oxidation of the Si–Si bond in the silicon cluster model SiH(SiH$_{3}$)F-SiH$_{3}$ by ClO⁻ in aqueous solution, explicit solvation by 3 extra waters, 1 molar etchant, oxidation in more than one elementary step; r²SCAN-D4/SMD//B3LYP-D4 (remark: this method missed its lab check; the change with temperature is unreliable; only the oxidant's O transfer was searched, and its Cl transfer may be much faster); log10 of the Eyring rate per bond in s⁻¹ (80 °C, 1 mol/L of etchant) 6.2
aqueous oxidation of the Ge-Ge bond of Ge(OGeH3)(GeH3)2-GeH3 (a cluster model of germanium under its native oxide) by H2O2, oxidation by a one-step mechanism, 1 mol dm⁻³ etchant, 3 explicit water molecules added; ωB97M-V/C-PCM//B3LYP-D4 (remark: this method missed its lab check; the change with temperature is unreliable; ωB97M-V's barriers for Ge and SiGe are far above those from measured etch rates); log10 of the Eyring rate per bond in s⁻¹ (80 °C, 1 mol/L of etchant) -11.2
the aqueous cleavage of the Ga-N bond of Ga(OH)F(H2O)-NHGa(OH)2(H2O) (a cluster model of GaN) by water, 3 further explicit waters, in pure water, hydrolysis; r²SCAN-D4/SMD//B3LYP-D4 (remark: this method missed its lab check; the change with temperature is unreliable; the metal has fewer neighbors than in many solids, so may react far more easily than its film; the metal may hold too few waters; ωB97M-V's barriers on metals are below measured ones; forms with a further bridge, which can be much lower, were left out); log10 of the Eyring rate per bond in s⁻¹ (80 °C, in pure water) 4.8; log10 of the Eyring rate per bond in s⁻¹ (160 °C, in pure water) 5.0
the aqueous cleavage of the Si-N bond of SiF3-NHSiH3 (a cluster model of silicon nitride) by HF2⁻, 6 further explicit waters, etchant at 1 mol/L, associative path; ωB97M-V/C-PCM//B3LYP-D4 (remark: this method missed its lab check; the change with temperature is unreliable; rough, as its top isn't a saddle; ωB97M-V's Si-N barriers are far below those from measured etch rates); log10 of the Eyring rate per bond in s⁻¹ (80 °C, 1 mol/L of etchant) 5.4
aqueous cleavage of the Si-C bond of SiF$_{3}$-CH$_{2}$NH$_{2}$ (a cluster model of a low-k film, as made or after a plasma) by water, model with 3 extra explicit waters, reacting associatively in pure water; LC-ωPBE-D3(BJ)/SMD//B3LYP-D4 (remark: this method missed its lab check; the change with temperature is unreliable); log10 of the Eyring rate per bond in s⁻¹ (80 °C, in pure water) -7.6; log10 of the Eyring rate per bond in s⁻¹ (160 °C, in pure water) -4.0
wet-etch step cleaving the Si-H bond of Si(GeH$_{3}$)$_{3}$-H (SiGe cluster model) with HF$_{2}$⁻ and NH$_{4}$⁺ in water, extra explicit H2O: 3, etchant: 1 mol/L, preassociated, mechanism: associative; r²SCAN-D4/SMD//B3LYP-D4 (remark: this method missed its lab check; the change with temperature is unreliable); log10 of the Eyring rate per bond in s⁻¹ (80 °C, 1 mol/L of preassociated etchant) -0.3
aqueous oxidation of the Ge-H bond of Ge(SiH$_{3}$)$_{3}$-H (a SiGe cluster model) by H$_{2}$O$_{2}$ with HF, one-step oxidation mechanism, with 3 additional explicit waters, etchant as a preformed complex at 1 M; r²SCAN-D4/SMD//B3LYP-D4 (remark: this method missed its lab check; the change with temperature is unreliable; B3LYP-D4 and ωB97M-V disagree, so the saddle may be misplaced; ωB97M-V's barriers for Ge and SiGe are far above those from measured etch rates); log10 of the Eyring rate per bond in s⁻¹ (80 °C, 1 mol/L of preassociated etchant) -0.2
the aqueous cleavage of the Si-N bond of Si(NH2)3-NH2 (a cluster model of silicon nitride) by HF2⁻, 4 further explicit waters, etchant at 1 mol/L, associative path; ωB97M-V/C-PCM//B3LYP-D4 (remark: this method missed its lab check; the change with temperature is unreliable; ωB97M-V's Si-N barriers are far below those from measured etch rates); log10 of the Eyring rate per bond in s⁻¹ (80 °C, 1 mol/L of etchant) 3.7